## ZrSeTe (P3m1), biaxially strained by -1.2% in the (0001) plane
r2SCAN+rVV10 results
strain perpendicular to the (0001) plane: 0.653 %

## CsTlTaCl6 (P3m1), +1.5% biaxial strain in the (0001) plane
r2SCAN results
strain perpendicular to the (0001) plane: -0.710 %

## TiV3C3 (R3m), -3% biaxial strain in the (0001) plane
r2SCAN results
strain perpendicular to the (0001) plane: 2.221 %

## Sn5SSe5Te4 (P3m1), biaxially strained by -2% in the (0001) plane
r2SCAN+D3(BJ) results
strain perpendicular to the (0001) plane: 1.754 %

## Zr2Ti5C3N4 (R3m), biaxially strained by -1.2% in the (0001) plane
r2SCAN results
strain perpendicular to the (0001) plane: 0.733 %

## Fe3Sn2 (R-3m), biaxially strained by +3% in the (0001) plane
PBEsol results
strain perpendicular to the (0001) plane: -1.845 %

## PbS (P63mc), -1% biaxial strain in the (0001) plane
r2SCAN+rVV10 results
strain perpendicular to the (0001) plane: 1.673 %

## YPd4Cu2Si (R-3m), biaxially strained by -1.5% in the (0001) plane
r2SCAN results
strain perpendicular to the (0001) plane: 2.067 %

## ScHf2Fe9 (R-3m), biaxially strained by +3% in the (0001) plane
PBEsol results
strain perpendicular to the (0001) plane: -2.153 %

## CaY3Al8 (R3m), biaxially strained by -3% in the (0001) plane
r2SCAN results
strain perpendicular to the (0001) plane: 1.902 %

## TaSn2SSe5 (P3m1), -1.5% biaxial strain in the (0001) plane
r2SCAN+D3(BJ) results
strain perpendicular to the (0001) plane: 0.968 %

## Sr6Ca6SnSi5 (P-6), biaxially strained by -0.75% in the (0001) plane
r2SCAN results
strain perpendicular to the (0001) plane: 0.411 %